Simulation summary

At the r2SCAN+rVV10 level, Ag12Zn11AuIn12Se36 (Cm) shows a density of 5.75 g/cm³, an energy above competing phases of 28 meV/atom, a cohesive energy of 3.19 eV/atom and a states at Fermi level of 0.13 per eV per atom.

At the r2SCAN+rVV10 level, BaCs2P2O7 (P2_1/c) shows a density of 4.37 g/cm³, an energy above competing phases of -8 meV/atom and a cohesive energy of 5.33 eV/atom.

At the r2SCAN+rVV10 level, RuB26N27 (Cm) shows a density of 2.64 g/cm³, an energy above competing phases of 77 meV/atom and a cohesive energy of 6.84 eV/atom.

At the r2SCAN meta-GGA level, MgCr2O4 (Fd-3m) shows a density of 4.42 g/cm³, an energy above competing phases of -48 meV/atom and a cohesive energy of 5.50 eV/atom. When it is measured, the density is 4.41 g/cm³ (spinel, X-ray density).

At the r2SCAN+rVV10 level, N4S4O3 (P2_1/c) shows a density of 2.25 g/cm³, an energy above competing phases of 599 meV/atom and a cohesive energy of 3.49 eV/atom.

At the DFT-LDA level, Sc4HfN4 (scandium hafnium nitride) (R-3m) shows a density of 6.20 g/cm³, an energy above competing phases of 22 meV/atom and a states at Fermi level of 0.33 per eV per atom.

At the r2SCAN meta-GGA level, Tb (Fm-3m) shows a density of 8.28 g/cm³ and a states at Fermi level of 1.256 per eV per atom. When Tb (P63/mmc) is measured, the density is 8219 kg/m³.

At the r2SCAN+rVV10 level, CS14 (R-3m) shows a density of 2.01 g/cm³, an energy above competing phases of 65 meV/atom and a cohesive energy of 3.32 eV/atom.

At the r2SCAN+D4 level, 1T-TaTe2 (P-3m1) shows a density of 8.70 g/cm³ and a states at Fermi level of 0.60 per eV per atom. Experiment gives TaTe2 (monoclinic, C2/m) a density of 9.16 g/cm³.

According to r2SCAN+D4, HgAs2 (mercury arsenide) (P-3m1) has a density of 7.09 g/cm³ and an energy above competing phases of 24 meV/atom.

According to r2SCAN meta-GGA, 6H-Ru2FeBa3O9 has a density of 6.71 g/cm³, an energy above competing phases of -13 meV/atom, a cohesive energy of 5.42 eV/atom and a states at Fermi level of 0.20 per eV per atom.

According to r2SCAN meta-GGA, intermetallic YNiAg (Cmcm) has a density of 7.54 g/cm³, an energy above competing phases of 75 meV/atom, a cohesive energy of 4.15 eV/atom and a states at Fermi level of 0.56 per eV per atom.

According to r2SCAN meta-GGA, V2SiO7 (Pa-3) has a density of 2.97 g/cm³, an energy above competing phases of 59 meV/atom and a cohesive energy of 5.97 eV/atom.

At the r2SCAN+rVV10 level, rhombohedral Sb2Te3 (R-3m) shows a density of 6.30 g/cm³, an energy above competing phases of -36 meV/atom and a cohesive energy of 2.73 eV/atom. Experiment gives Sb2Te3 (R-3m) a density of 6.44 g/cm³ (298 K) and a cohesive energy of 2.53 eV per atom (heats of formation).

At the r2SCAN+rVV10 level, BeSiP2 (I-42d) shows a density of 2.48 g/cm³, an energy above competing phases of -154 meV/atom and a cohesive energy of 4.41 eV/atom.

At the r2SCAN+rVV10 level, Sn8TiMg7Cu16Te32 (I-42m) shows a density of 5.51 g/cm³, an energy above competing phases of 50 meV/atom and a cohesive energy of 3.33 eV/atom.

At the r2SCAN meta-GGA level, MAX-phase GaTa2C shows a density of 13.00 g/cm³, an energy above competing phases of -8 meV/atom, a cohesive energy of 7.17 eV/atom and a states at Fermi level of 0.38 per eV per atom. In experiments on it, the density is 13.05 g/cm³ (theoretical density from lattice parameters).

According to r2SCAN meta-GGA, LiTa3O8 (lithium tantalum oxide) (P2_1/c) has a density of 8.20 g/cm³, an energy above competing phases of -11 meV/atom and a cohesive energy of 7.06 eV/atom.

According to r2SCAN meta-GGA, SnCdAg2SeS3 (Pc) has a density of 5.08 g/cm³, an energy above competing phases of 4 meV/atom and a cohesive energy of 3.13 eV/atom.

According to r2SCAN meta-GGA, LiBi3S5 (C2/m) has a density of 6.00 g/cm³, an energy above competing phases of -2 meV/atom and a cohesive energy of 3.18 eV/atom.

According to r2SCAN meta-GGA, CoNiSi (Pnma) (no spin) has a density of 7.73 g/cm³, a cohesive energy of 5.06 eV/atom and a states at Fermi level of 0.781 per eV per atom.

At the r2SCAN meta-GGA level, intermetallic SmTl3 (Pm-3m) shows a density of 11.72 g/cm³, an energy above competing phases of -50 meV/atom and a states at Fermi level of 0.47 per eV per atom.

At the r2SCAN+rVV10 level, RbGeI3 (Pm-3m) shows a density of 4.47 g/cm³, an energy above competing phases of 41 meV/atom and a cohesive energy of 2.70 eV/atom.

According to r2SCAN meta-GGA, Hf2Ta3Ge4 (hafnium tantalum germanide) (P2_1/c) has a density of 12.82 g/cm³, an energy above competing phases of -39 meV/atom, a cohesive energy of 6.38 eV/atom and a states at Fermi level of 0.32 per eV per atom.